{"formula": "SnHfO3", "sg": "I4/m", "xc": "PBE", "effective mass of electrons [m0]": 0.41}
{"formula": "Si2GeO6", "sg": "C2", "xc": "rev-vdW-DF2", "effective mass of electrons [m0]": 0.52}
{"formula": "PbSnO3", "sg": "Amm2", "xc": "r2SCAN", "effective mass of electrons [m0]": 0.28}
{"formula": "Mg5ZnO6", "sg": "C2/m", "case": "-2.4% strain applied along the [100] axis", "xc": "LDA", "effective mass of electrons [m0]": 0.34}
{"formula": "In2AlN3", "sg": "I-4m2", "xc": "PBEsol+D3", "effective mass of electrons [m0]": 0.07}
{"formula": "Zn6S2Se3Te", "sg": "P3m1", "case": "+1.5% shear strain between [0001] and [1-100]", "xc": "PBE+D3(BJ)+U", "effective mass of electrons [m0]": 0.14}
{"formula": "Sn2ZrTiO6", "sg": "Pmm2", "xc": "r2SCAN", "remark": "doubtful", "effective mass of electrons [m0]": 1.45}
{"formula": "HfO2", "sg": "P42/nmc", "case": "-3.6% biaxial strain in the (100) plane", "xc": "revPBE", "effective mass of electrons [m0]": 0.79}
{"formula": "ZnB2ZrO6", "sg": "R-3", "case": "on the lattice of CdB2ZrO6", "xc": "PBE", "remark": "doubtful", "effective mass of electrons [m0]": 1.25}
{"formula": "NiPS3", "sg": "C2/m", "case": "+0.5% (001) biaxial strain", "xc": "rev-vdW-DF2", "remark": "doubtful", "effective mass of electrons [m0]": 1.23}
{"formula": "InGa3O6", "sg": "Cm", "case": "at 6 GPa", "xc": "PBE+D3(BJ)", "effective mass of electrons [m0]": 0.22}
{"formula": "CaPbZrTiO6", "sg": "Pm", "case": "+1% biaxial strain in the (010) plane", "xc": "SCAN", "remark": "doubtful", "effective mass of electrons [m0]": 1.13}